First-principles data

## Hf1 Mo1 O4 [Cmmm, No. 65], (100) facet, film 6.7 angstroms in thickness
PBEsol+SOC results
remark: doubtful: it includes the strain energy of another functional's geometry
surface formation energy: 1.04 J m-2

## Bi2 Cu1 Ti4 [I4/mcm, No. 140], (101) facet, film 8.7 angstroms in thickness
LDA results
remark: doubtful: it includes the strain energy of another functional's geometry
surface formation energy: 1.61 J m-2

## Fe1 In1 Rh2 [Fm-3m, No. 225], (110) facet, film 8.7 angstroms in thickness
PBEsol results
surface formation energy: 1.70 J m-2

## Mg2MnSe3 [Imm2], (100) surface, 8.4 Å film
HSE06 results
remark: not the ground state
surface formation energy: 0.47 J m-2

## Ir4 Ni1 Rh5 [P4/mmm, No. 123], (110) facet, film 7.6 angstroms in thickness
r2SCAN results
surface formation energy: 2.89 J m-2

## As2 Cs4 Zn1 [R-3m, No. 166], (11-20) facet, film 12.3 angstroms in thickness
PET-OMat-S (machine-learned potential) results
surface formation energy: 0.16 J m-2

## Fe3 Ni1 [Immm, No. 71], (010) facet, film 9.8 angstroms in thickness
PET-OMat-S (machine-learned potential) results
surface formation energy: 2.20 J m-2

## ordered Zr0.5Ti0.5GeO4 [Cmm2, No. 35], (100) facet, film 9.6 angstroms in thickness
rigid-ion Morse (force field) results
surface formation energy: 1.92 J m-2